- La₄Ag₃Au (Pm, monoclinic): SevenNet-l3i5 (machine-learned potential) average volume per atom 29.0 A^3/atom
- Y3AuZn2 (P4/mmm): r2SCAN average volume per atom 22.7 A^3/atom
- Ti₃CuAg₂S₈ (R-3m, rhombohedral): PET-MAD-S 1.6 (machine-learned potential) average volume per atom 19.4 A^3/atom
- BeCd₂ZnTe₄ (Cm, monoclinic): HSE06 average volume per atom 30.4 A^3/atom
- Hf₃Zr₃Ir₄Cu₂ (C2/m, monoclinic): PBEsol (remark: doubtful: it relaxed to a cell whose proportions differ from the given one's by over 8%) average volume per atom 17.0 A^3/atom
- FePt4Zn (P4/mmm): SevenNet-l3i5 (machine-learned potential) average volume per atom 14.4 A^3/atom
- Nb2CoSi2 (C2/m): MACE-MPA-0 (machine-learned potential) average volume per atom 14.2 A^3/atom
- TaAlCu₄ (F-43m, cubic): EAM (force field) average volume per atom 13.6 A^3/atom
- Sc6GeTe2S3 (C2): PBEsol average volume per atom 20.1 A^3/atom
- V₉Ir (C2/m, monoclinic): PET-OMAD-S (machine-learned potential) average volume per atom 13.0 A^3/atom
- Hf₂ZrNi₄Ge₂Si₂ (Imm2, orthorhombic): r2SCAN average volume per atom 14.3 A^3/atom
- KNa₂YBr₅Cl (P1, triclinic): PET-MAD-S 1.6 (machine-learned potential) average volume per atom 32.4 A^3/atom